{"formula": "rhombohedral ordered LaGa₀.₅Al₀.₅O₃", "sg": "R3̄, rhombohedral", "case": "start: r²SCAN", "xc": "G0W0 from r²SCAN", "smallest vertical gap minus band gap by single-shot GW on r2SCAN orbitals [eV]": 0.09}